alpha-Al2O3 (R-3c), Ca on Al's site next to Ge on Al's site, charge +1, spin 1/2, about C1 symmetry, nucleus: Al with 6 O at 1.80 to 2.01 Å, 1.99 Å from the atom with the most spin by r2SCAN on HSE06 geometries -> net spin on the atom (in its Voronoi cell) -0.006 electrons
the reaction HCOOH* → HCOO* + H* on Ru(0001) precovered with 1.3 (Cp) per nm², 1.59 nm² cell by r2SCAN+rVV10//rev-vdW-DF2 (remark: the same calculation in rev-vdW-DF2 missed its lab check on clean surfaces' barriers; any barrier to entering the layer is left out) -> energy of the transition state relative to the gas-phase reactant -0.81 eV
H diffusion along the coincidence interface of Mo(110) with Ti(0001), matched at 15:14 surface cells, rotated by 0.4°, Ti strained by 1.4% and -0.6% by r²SCAN (remark: this method missed its lab check; an idealized interface; the defect probably lies lower away from the interface; a lower structure of the clean boundary exists) -> segregation energy from its most stable site in bulk Mo (negative if bound) -1.14 eV
β-Ga₂O₃(010) with no adsorbed species, band of the antisymmetric deformation of CH3 bonded to N (4 modes per cell) at the reacting site after the step SiMe3(NMe2) → SiMe3* + NMe2*, 1.4 nm² surface cell by rev-vdW-DF2 (remark: not checked against measurements; the product may have lower forms) -> infrared intensity (per cell, field normal to the surface) 6.9 km/mol
wurtzite-type GaN with lithium substituted on 8.33% and zirconium on 16.7% of the cation sites, zero stress, one Ga₃₆Zr₈Li₄N₄₈ special quasirandom structure (SQS), single-domain by HSE (remark: not checked against measurements) -> elastic constant C11 284 GPa, elastic constant C12 123 GPa, elastic constant C13 103 GPa, elastic constant C33 247 GPa, elastic constant C44 79 GPa
clean c-TaN(100) with a distorted structure, surface Ta atom (bonded to 5 N, and to N of the adsorbate; 0.5 Å below the adsorbate-free surface's top heavy atom; one of 2 alike) beside intact adsorbed Sn(NMe2)4, adsorbed at a surface density of 0.65 × 10¹⁴ per cm² by r2SCAN on r2SCAN+rVV10 geometries (remark: the thin slab distorts; the surface is metastable, as it has a lower form; at best metastable, as a reacted form is lower) -> Bader charge of Ta (ground state) 1.81 e, Bader charge of Ta (with the core hole, counting its charge) 1.30 e, range of the initial-state Ta 4f7/2 shifts over the like atoms (highest less lowest) 0.08 eV
an As vacancy near the interface of HfO2 on Ga-terminated GaAs(001), 7.6 Å into the GaAs from interface 1, the upper cation-terminated (001) face of GaAs against HfO2, at a site bonded to 4 Ga, Fermi level at the VBM of GaAs, against grey As by HSE (remark: one site in one model; the defect moves or rebonds away from this site; not checked against measurements) -> formation energy (charge -3) 6.40 eV
amorphous In-Ga-Zn-O (In:Ga:Zn = 1:3:6), Zn atom (bonded to 4 O; 3.75 Å from the defect) at an O vacancy (charge 0; the missing O was bonded to 2 Ga and 2 Zn; nearest metals Ga at 1.5 Å, Zn at 1.6 Å, Zn at 2.3 Å, Ga at 2.7 Å and Ga at 3.5 Å) by LAK on r2SCAN geometries (remark: such values missed their lab check; a learned potential made the glass; the sign means little, as η is near 1) -> quadrupole coupling C_Q of ⁶⁷Zn 20.6 MHz
gas-phase reaction e + FeCl₂(CO)₂ → CO⁺ + FeCl₂(CO) + 2e by CCSD(T)//ωB97X-D3(BJ) (remark: not checked against measurements) -> thermochemical threshold energy at 0 K 14.57 eV
SnF₄(001) surface, reaction Sn* + 4 F* + 3 CH3COOH(g) → Sn vacancy + SnF(CH3COO)3(g) + 3 HF(g) at a top Sn atom (originally bonded to 6 F), 1.65 nm² supercell by HSE06-D3(BJ)//r2SCAN+rVV10 (remark: r2SCAN+rVV10 missed its lab check on which materials etch) -> overall reaction energy per atom removed 3.42 eV
CHCHO adsorbed on the Ir (100) facet by rev-vdW-DF2 (remark: this method missed its lab check) -> formation energy (against CH4(g), H2O(g) and H2(g)) 1.52 eV
SiH₂I* → SiH₂* + I* on Co/Si-terminated CoSi₂(110) by rev-vdW-DF2 (remark: not checked against measurements) -> reaction energy (each species adsorbed separately) -0.30 eV
Rh (#225), randomly distributed substitutional Re on Rh sites, defect-to-lattice-site ratio 12.0:100 by r2SCAN on PBEsol geometries -> density of states at the Fermi level 1.0 states/(eV atom)
BN (#216), Si interstitial defect, in the most stable geometry along its diffusion pathway by HSE (remark: not checked against measurements) -> relaxation volume (charge 0) 17.7 Å³
Al/Cu-terminated η2-CuAl(001) slab (axes b < c < a) with adsorbed N(CH₃)₂, supercell area of 1.23 nm² by r2SCAN+rVV10//rev-vdW-DF2 (remark: not checked against measurements) -> mean formation energy per adsorbate (0.8 per nm², against CH4(g), NH3(g) and H2(g)) 0.99 eV, mean formation energy per adsorbate (1.6 per nm², against CH4(g), NH3(g) and H2(g)) 1.00 eV, mean formation energy per adsorbate (5.7 per nm², against CH4(g), NH3(g) and H2(g)) 1.62 eV
amorphous Si3N4 with 4.3 NH2 and 4.3 NH per nm², C atom (in C11H20O2; bonded to O and 2 C, and to N of the surface) of reacted 2,2,6,6-tetramethyl-3,5-heptanedione (enol) (inserted into a surface Si-N bond), coverage 0.43 per nm² by r2SCAN ΔSCF on r2SCAN+rVV10 geometries (remark: not checked against measurements; one small patch, and a learned potential made the glass; the surface is metastable, as it has a lower form; other products may be lower) -> core-level C 1s binding-energy shift (relative to C bonded to O and 2 C in gaseous Hthd, 1.25, 1.43 and 1.53 Å from its heavy neighbours) -1.13 eV, initial-state part of the C 1s shift (relative to C bonded to O and 2 C in gaseous Hthd, 1.25, 1.43 and 1.53 Å from its heavy neighbours) -0.08 eV, final-state (screening) part of the C 1s shift (relative to C bonded to O and 2 C in gaseous Hthd, 1.25, 1.43 and 1.53 Å from its heavy neighbours) -1.05 eV
α-cristobalite SiO₂ (101) with silanol number αOH = 4.9 nm⁻² (single silanols), C atom (in C12H29O4Zr; bonded to H, O and 2 C; C-O 1.46 Å, C-C 1.51 Å) of reacted Zr(OiPr)4 (turned into C12H29O4Zr (with H from the slab, on O)), adsorbed at a surface density of 0.61 × 10¹⁴ per cm² by HSE06 ΔSCF on r2SCAN+rVV10 geometries (remark: not checked against measurements; other products may be lower) -> core-level C 1s binding-energy shift (relative to C bonded to H, O and 2 C in gaseous Zr(OiPr)4) 0.29 eV
indium gallium oxide (amorphous, 3 In per 1 Ga), metal with a share of the trapped electrons at interstitial H (charge -1; with two electrons trapped on metals) by HSE06 ΔSCF on r2SCAN geometries (remark: not checked against measurements; a learned potential made the glass; some sites may ionize in a larger cell; some sites aren't minima in HSE06; some sites include a lasting rearrangement of the glass; most sites are probably less stable than at charge +1) -> scatter (1σ) of the core-level Ga 2p binding-energy shift (over 8 sites where that is Ga) 0.32 eV
hydroxylated monoclinic HfO2(-111), with 2.3 terminal OH and 2.3 bridging OH per nm², surface Hf atom (bonded to 6 O, and to N of the adsorbate; 1.5 Å below the adsorbate-free surface's top heavy atom; one of 2 alike) beside intact adsorbed SiH2(NEt2)2, coverage 0.57 per nm² by r2SCAN on r2SCAN+rVV10 geometries -> Bader charge of Hf (ground state) 2.64 e, Bader charge of Hf (with the core hole, counting its charge) 2.75 e, range of the initial-state Hf 4f7/2 shifts over the like atoms (highest less lowest) 0.18 eV
the reaction RuCl4* → RuCl3* + Cl* on Ru/Si-terminated CsCl-type RuSi(110) precovered with 7.2 CH3 per nm², 0.97 nm² cell by harmonic transition-state theory on RPBE//rev-vdW-DF2 (remark: the saddle has no imaginary mode on a rigid slab; the surface itself rearranges; the layer rearranges into a higher form than its reference, and a lower one may exist; may be too fast, as any rise to the separated fragments isn't counted) -> log10 of the reaction probability per collision from the gas (300 °C, if the layer doesn't block it) -26.3
Al(CH₂CHCH₂)(CH₃)* → Al(CH₃)* + CH₂CHCH₂* on Al-terminated Ni₂Al₃(101̄1) by r2SCAN+rVV10//rev-vdW-DF2 (remark: the same calculation in rev-vdW-DF2 missed its lab check) -> activation barrier from the adsorbed reactant 0.54 eV
bixbyite In2O3 (Ia-3), Mg on In's site next to interstitial F, charge -1, spin 1/2, on the In site with 6 O at a mean 2.18 Å, about C1 symmetry, nucleus: In with 6 O at 2.13 to 2.26 Å, 2.26 Å from the atom with the most spin by PBEsol on HSE06 geometries (remark: a lower, rearranged state exists; the isotropic part lacks core polarization) -> isotropic ¹¹⁵In hyperfine coupling a -89.8 MHz, axial ¹¹⁵In hyperfine coupling b (A∥ = a + 2b) -2.17 MHz
C interstitial near the Al₂O₃/4H-SiC(0001) interface, 3.1 Å into the amorphous Al2O3 from interface 1, the Si face, (0001), of 4H-SiC against Al2O3, bonded to 1 Al + 2 O at charge +2, bonded to 4 Al at charge -4, Fermi level at the VBM of 4H-SiC, against graphite by HISS (remark: one site in one model; its depth differs with its charge; not checked against measurements) -> formation energy (charge +2) 1.35 eV, formation energy (charge +1) 2.70 eV
short-circuited metal-insulator-metal stack (metal: Mo(110), insulator: wurtzite Al₀.₆₇Sc₀.₃₃N(0001)), 8 cation planes thick, ordered alloy with zigzag chains of the rarer cation, bcc Mo strained to fit the film, abrupt single-domain model, with 1 N removed and 1 O added for each outermost cation at its top interface, polarized away from the top interface, at the interface that the polarization points toward by r2SCAN+rVV10 (remark: not checked against measurements) -> distance from the film's outermost cations to the electrode's first plane 2.58 Å, buckling of the electrode's first plane 0.44 Å, Bader charge of the nearer half of the electrode -3.21 e/nm², mean Bader charge of the film's outermost N -2.21 e, greatest height of the film's N beyond its outermost cations -0.32 Å